## Mg2PtSn (11-20) surface in P63/mmc, 11.5 Å thick
r2SCAN+SOC results
calculated Eg: 0.00 eV